When Os(10-10)/BaAl2Te4(100) is calculated with r²SCAN+rVV10 with HSE06 band edges (remark: this method failed a lab check: a barrier's change between two metals on one substrate), the n-type barrier height is 0.813 eV and the p-type barrier height is 1.20 eV.